First-principles data

Q: What does binary-encounter-Bethe (BEB) theory on G0W0 levels//ωB97X-D3(BJ) give for gaseous Ti(OMe)4(NHMe2) (name: (dimethylamine)tetramethoxotitanium) (remark: not checked against measurements)?
A: The total electron impact ionisation cross-section at 10 eV is 0.119 Å², the total electron impact ionisation cross-section at 12 eV is 1.49 Å², the total electron impact ionisation cross-section at 15 eV is 4.26 Å², the total electron impact ionisation cross-section at 20 eV is 11.3 Å², the total electron impact ionisation cross-section at 30 eV is 21.7 Å² and the total electron impact ionisation cross-section at 50 eV is 30.7 Å².

Q: What does binary-encounter-Bethe (BEB) theory on Hartree-Fock orbitals with an ωB97M-V threshold give for gaseous Ni(CO)2(N2) (name: dicarbonyl(dinitrogen)nickel) (remark: not checked against measurements; its ionization threshold is unsure)?
A: The total electron impact ionisation cross-section at 10 eV is 0.184 Å² and the total electron impact ionisation cross-section at 12 eV is 0.451 Å².

Q: What does binary-encounter-Bethe (BEB) theory on G0W0 levels//ωB97X-D3(BJ) give for gaseous V(O)H2 (name: dihydridooxovanadium) (remark: not checked against measurements)?
A: The total electron impact ionisation cross-section at 10 eV is 0.00588 Å², the total electron impact ionisation cross-section at 12 eV is 0.207 Å², the total electron impact ionisation cross-section at 15 eV is 1.08 Å², the total electron impact ionisation cross-section at 20 eV is 2.56 Å², the total electron impact ionisation cross-section at 30 eV is 4.39 Å² and the total electron impact ionisation cross-section at 50 eV is 5.87 Å².

Q: What does binary-encounter-Bethe (BEB) theory on G0W0 levels//ωB97X-D3(BJ) give for gaseous iBu (name: isobutyl radical) (remark: not checked against measurements)?
A: The total electron impact ionisation cross-section at 10 eV is 0.152 Å², the total electron impact ionisation cross-section at 12 eV is 0.345 Å², the total electron impact ionisation cross-section at 15 eV is 1.42 Å², the total electron impact ionisation cross-section at 20 eV is 4.10 Å², the total electron impact ionisation cross-section at 30 eV is 8.08 Å² and the total electron impact ionisation cross-section at 50 eV is 11.2 Å².

Task: estimate the binary-encounter-Bethe (BEB) theory on G0W0 levels//ωB97X-D3(BJ) result for gaseous SnMe3Ph (name: trimethyl(phenyl)tin) (remark: not checked against measurements).
Answer: total electron impact ionisation cross-section at 10 eV 0.369 Å², total electron impact ionisation cross-section at 12 eV 1.88 Å², total electron impact ionisation cross-section at 15 eV 5.05 Å², total electron impact ionisation cross-section at 20 eV 11.6 Å², total electron impact ionisation cross-section at 30 eV 20.7 Å² and total electron impact ionisation cross-section at 50 eV 27.4 Å²

Task: estimate the binary-encounter-Bethe (BEB) theory on Hartree-Fock orbitals with an ωB97M-V threshold result for gaseous Pt(CO)2(thf) (name: dicarbonyl(tetrahydrofuran)platinum) (remark: not checked against measurements).
Answer: total electron impact ionisation cross-section at 10 eV 0.274 Å², total electron impact ionisation cross-section at 12 eV 1.07 Å², total electron impact ionisation cross-section at 15 eV 2.85 Å², total electron impact ionisation cross-section at 20 eV 6.81 Å², total electron impact ionisation cross-section at 30 eV 13.8 Å² and total electron impact ionisation cross-section at 50 eV 20.2 Å²

Q: What does binary-encounter-Bethe (BEB) theory on G0W0 levels//ωB97X-D3(BJ) give for gaseous S(NEt2)2 (name: bis(diethylamido)sulfur) (remark: not checked against measurements)?
A: The total electron impact ionisation cross-section at 10 eV is 0.741 Å², the total electron impact ionisation cross-section at 12 eV is 1.80 Å², the total electron impact ionisation cross-section at 15 eV is 5.01 Å², the total electron impact ionisation cross-section at 20 eV is 12.3 Å², the total electron impact ionisation cross-section at 30 eV is 22.9 Å² and the total electron impact ionisation cross-section at 50 eV is 31.3 Å².

Q: What does binary-encounter-Bethe (BEB) theory on G0W0 levels//ωB97X-D3(BJ) give for gaseous nBu (name: butyl radical) (remark: not checked against measurements)?
A: The total electron impact ionisation cross-section at 10 eV is 0.153 Å², the total electron impact ionisation cross-section at 12 eV is 0.347 Å², the total electron impact ionisation cross-section at 15 eV is 1.43 Å², the total electron impact ionisation cross-section at 20 eV is 4.10 Å², the total electron impact ionisation cross-section at 30 eV is 8.09 Å² and the total electron impact ionisation cross-section at 50 eV is 11.3 Å².

Task: estimate the binary-encounter-Bethe (BEB) theory on Hartree-Fock orbitals with an ωB97M-V threshold result for gaseous MoO2I (name: iododioxomolybdenum) (remark: not checked against measurements).
Answer: total electron impact ionisation cross-section at 10 eV 0.0450 Å² and total electron impact ionisation cross-section at 12 eV 0.622 Å²

Q: What does binary-encounter-Bethe (BEB) theory on G0W0 levels//ωB97X-D3(BJ) give for gaseous ScCp2Br (name: bromobis(cyclopentadienyl)scandium) (remark: not checked against measurements)?
A: The total electron impact ionisation cross-section at 10 eV is 0.785 Å², the total electron impact ionisation cross-section at 12 eV is 3.16 Å², the total electron impact ionisation cross-section at 15 eV is 7.17 Å², the total electron impact ionisation cross-section at 20 eV is 14.1 Å², the total electron impact ionisation cross-section at 30 eV is 23.8 Å² and the total electron impact ionisation cross-section at 50 eV is 31.1 Å².

Q: What does binary-encounter-Bethe (BEB) theory on G0W0 levels//ωB97X-D3(BJ) give for gaseous AlH2(SMe) (name: dihydrido(methanethiolato)aluminium) (remark: not checked against measurements)?
A: The total electron impact ionisation cross-section at 10 eV is 0.0766 Å², the total electron impact ionisation cross-section at 12 eV is 0.758 Å², the total electron impact ionisation cross-section at 15 eV is 2.37 Å², the total electron impact ionisation cross-section at 20 eV is 5.28 Å², the total electron impact ionisation cross-section at 30 eV is 8.88 Å² and the total electron impact ionisation cross-section at 50 eV is 11.1 Å².

Q: What does binary-encounter-Bethe (BEB) theory on G0W0 levels//ωB97X-D3(BJ) give for gaseous MoCl5(SMe2) (name: pentachloro(dimethyl sulfide)molybdenum) (remark: not checked against measurements)?
A: The total electron impact ionisation cross-section at 10 eV is 0.0619 Å², the total electron impact ionisation cross-section at 12 eV is 1.27 Å², the total electron impact ionisation cross-section at 15 eV is 5.56 Å², the total electron impact ionisation cross-section at 20 eV is 13.6 Å², the total electron impact ionisation cross-section at 30 eV is 24.1 Å² and the total electron impact ionisation cross-section at 50 eV is 32.0 Å².